Simulation summary

bare Mo(110) slab, C atom (bonded to H, 2 C and Mg; one of 2 alike) of intact adsorbed MgCp2, adsorbed at a surface density of 0.89 × 10¹⁴ per cm²; r2SCAN+rVV10 (remark: partly dissociated, with a bond stretched by over 18%); bond length C-H: 1.09 Å; shortest bond length C-C: 1.38 Å; longest bond length C-C: 1.46 Å; bond length C-Mg: 2.26 Å; height above the adsorbate-free surface's top heavy atom: 3.5 Å
α-cristobalite SiO2(101) slab with single (Q3) silanols at a coverage of 4.9 nm⁻², C atom (in C2H8AlHfO3; bonded to 3 H and Al; one of 2 alike) of the adsorbed product of the step Hf-O-H* + AlMe3 → Hf-O-AlMe2* + CH4 (earlier: HfCl4 binds at O-H and loses Cl as HCl, then H2O replaces the grafted group's Cl with OH, releasing HCl (three times)), adsorbed at a surface density of 0.61 × 10¹⁴ per cm²; r2SCAN+rVV10 (remark: the product may have lower forms); bond length C-H: 1.09 Å; bond length C-Al: 1.95 Å; height above the adsorbate-free surface's top heavy atom: 4.4 Å
bare (0001) surface of α-Al2O3, C atom (bonded to 3 H and C; one of 4 alike) of intact adsorbed SiH2(NEt2)2, adsorbed at a surface density of 0.73 × 10¹⁴ per cm²; r2SCAN+rVV10 (remark: partly dissociated, with a bond stretched by over 18%); bond length C-H: 1.09 Å; bond length C-C: 1.52 Å; height above the adsorbate-free surface's top heavy atom: 3.0 Å
Si(100)-(2×1) with every dimer capped by one OH and one H, the OH groups aligned on one side of the row, C atom (in C5H9N2, which has no bond to the surface; bonded to H and 2 N) of reacted 1,3-dimethylimidazol-2-ylidene (turned into C5H9N2 (with H from the slab, with no bond to the surface)), adsorbed at a surface density of 0.85 × 10¹⁴ per cm²; r2SCAN+rVV10 (remark: other products may be lower); bond length C-H: 1.12 Å; shortest bond length C-N: 1.33 Å; longest bond length C-N: 1.34 Å; height above the adsorbate-free surface's top heavy atom: 1.6 Å